Calculated properties

## Ag₂GeSTe₂ (space group No. 36), (010) surface plane, 3.6 Å film
DFT-PBEsol results
E_vac − E_CBM: 3.91 eV

## NaAlI₄ (space group No. 82), (100) surface plane, 7.1 Å film
r2SCAN+rVV10 results
remark: doubtful: it includes the strain energy of another functional's geometry
surface energy: 0.07 J/m2